adlayer of atomic Mo on Mo(110), surface cell area 1.12 nm² / rev-vdW-DF2 (remark: lies above a mixture of thinner and denser layers in rev-vdW-DF2) / work function (3.6 per nm²): 4.12 eV / mean Bader charge per adsorbate (3.6 per nm²): -0.07 e / work function (5.3 per nm²): 4.09 eV / mean Bader charge per adsorbate (5.3 per nm²): -0.09 e / work function (7.1 per nm²): 4.36 eV / mean Bader charge per adsorbate (7.1 per nm²): -0.09 e